Computed values

HSE06 run on alpha-W2HfO8, substitutional Nb on the Hf site (Nb_Hf) finished: (+/0) thermodynamic transition level above the valence band edge = 3.60 eV, donor ionization energy (+/0) = 1.84 eV, acceptor ionization energy (0/-) = 4.54 eV, (0/-) thermodynamic transition level below the conduction band edge = 0.90 eV, (-/2-) thermodynamic transition level above the valence band edge = 5.39 eV, (-/2-) thermodynamic transition level below the conduction band edge = 0.05 eV
r²SCAN with HSE06 band edges run on Ba2BiTaO6 (barium bismuth tantalum oxide) (C2/m), substitutional N on the O site (N_O), Wyckoff position 8j (0.03, 0.27, 0.31), chemical potential limit giving the lowest defect formation energy (remark: The perfect crystal gains by a distortion that a defect or a carrier set off in another calculation, so it is probably unstable at 0 K, and these numbers are for the undistorted form) finished: formation energy ΔE_f with the Fermi level at the center of the bandgap = 2.41 eV
r²SCAN with HSE06 band edges run on Al5As3S3 (Pmm2), S antisite on the Al site (S_Al), 1a site, fractional coordinates 0, 0, 0, growth limit where the defect forms most readily finished: formation energy at the VBM for charge state +3 = 3.70 eV, formation energy at the VBM for charge state +2 = 2.88 eV, formation energy at the VBM for charge state +1 = 2.88 eV, formation energy at the VBM for charge state 0 = 3.63 eV, formation energy at the VBM for charge state -1 = 4.84 eV, formation energy at the VBM for charge state -2 = 7.07 eV
HSE06 run on alpha-quartz SiO2 (P3221), Mg on Si's site next to interstitial K (remark: the host may rearrange around Mg_Si(0)) finished: E_b (positive = bound) for neutral pair from neutral constituents = 7.16 eV
r²SCAN run on HfRh4Zn2Ga (P4/mmm), (101) surface, ending in half a plane of Zn over Rh finished: surface energy averaged over both terminations = 2.31 J/m², half the trace of the mean surface stress tensor (tensile positive) = 1.7 N/m
r²SCAN with HSE06 band edges run on Sr2Zr3O8 (strontium zirconium oxide) (C2/m), Sr self-interstitial (Sr_i) (remark: further charges may be stable) finished: number of unpaired electrons in the +2 charge state = 0.00, number of unpaired electrons in the +1 charge state = 1
r²SCAN+rVV10 run on HfZrSe4 (C2/m), (100) surface, ending in 2 Se over HfZr finished: surface energy = 0.1 J/m²
r²SCAN run on wurtzite AlN, substitutional Zn on the Al site (Zn_Al) finished: (+/0) thermodynamic transition level above the valence band edge = -0.14 eV, acceptor ionization energy (0/-) = 0.55 eV; vs expt.: AlN (wurtzite, P63mc): defect level above the valence band 740 meV, or 0.74 eV (film, for Zn, acceptor, photoluminescence)